Calculated properties

* tetragonal CuZnBeInSe4 in I-4, #82: r²SCAN+rVV10 compression modulus 70 GPa
* (010)-oriented orthorhombic Sc2SiSe surface in Cmcm, #63: r2SCAN E_surf 0.31 J/m2
* tetragonal Sc3InS6 in I41/amd, #141, temperature: 600, bands: hse06, carriers: electrons, doping: 19: phonons at Γ and the response to a field (r²SCAN) ε_static as supplied to AMSET 13.1, polar phonon effective energy ħω_eff 43 meV
* tetragonal NbFe3Ni12 in P4/mmm, #123: r²SCAN+DMFT at 600 K with a fixed double counting relative change in resistivity for a tenfold reduction in the assumed scattering rate 9 %, DMFT power factor in the paramagnetic state at 600 K 2.0 μW/(cm K²), κ_el (DMFT, PM phase, T = 600 K) 12.5 W/m-K
* (10-3)-oriented monoclinic Sc6AsS3 surface in P21/m, #11: r2SCAN E_surf 1.10 J/m2
* tetragonal LiBiPd2O4 in P4/nmm, #129: AMSET without the carriers' screening of phonons (r²SCAN's bands fitted to HSE06's, with spin-orbit coupling) μ_e (AMSET, 900 K) 11 cm² V⁻¹ s⁻¹, maximum n-type power factor at 900 K (AMSET) 10.0 μW/(cm K²), AMSET thermopower at n = 10¹⁹ cm⁻³ and T = 900 K -420 μV/K, peak n-type ZT at 900 K with an assumed lattice thermal conductivity 0.61, electron drift mobility along the second-best axis at T = 900 K from AMSET 12 cm² V⁻¹ s⁻¹, electron POP scattering rate at 900 K (undoped crystal) 250.7 per ps
* rhombohedral Ca3Ni8Pt in R-3m, #166: r2SCAN (remark: the magnetic order is undecided) maximum atomic magnetic moment μ_max 0.53 μB, net magnetization 0.21 T, absolute DOS spin polarization at E_F 52 %, energy of the lowest non-ferromagnetic order relative to the ferromagnetic state 1 meV per magnetic atom
* cubic CaAl2O4 in Fd-3m, #227: HSE06 theoretical smallest direct gap 6.29 eV
* (010)-oriented orthorhombic Mg2InSbN4 surface in Pmn21, #31: r2SCAN E_surf 1.21 J/m2
* (010)-oriented orthorhombic Sm2TlTe surface in Cmcm, #63: r2SCAN electron work function 3.35 eV
* (112)-oriented monoclinic AgMgGaTe3 surface in Cm, #8: r²SCAN+rVV10 E_surf 0.42 J/m2
* rhombohedral CuSb3 in R-3m, #166: the Boltzmann equation for a metal (on r²SCAN's electron-phonon coupling, with PBEsol's spin-orbit correction) r2SCAN electron mean free path at room temperature, including any spin-orbit correction 4.6 nm, r2SCAN electron-phonon resistivity at room temperature, SOC-corrected where applicable 20.92 μΩ·cm, ρ(300 K) for 8 nm × 8 nm wire (r2SCAN, SOC-corrected where applicable) 26.5 μΩ·cm, electron transport relaxation time τ_tr at room temperature (Drude model, r2SCAN, incl. any SOC correction) 3.6 fs, resistivity anisotropy ρ_max/ρ_min (r2SCAN, with any spin-orbit correction) 1.43, minimum over directions of the phonon-limited resistivity ρ at room temperature (r2SCAN, with SOC correction if any) 16.72 μΩ·cm
* orthorhombic Tl3F5 in Pnma, #62: r²SCAN0 heat of formation -2.03 eV/atom
* Cu2CdSiTeS3 in Pmn21: r2SCAN compression modulus 71 GPa
* monoclinic Cs2Mo3O10 in C2/c, #15: r²SCANh total magnetic moment per atom 0.00 μ_B/atom
* LiCdBO3 in P-1: r2SCAN compression modulus 87 GPa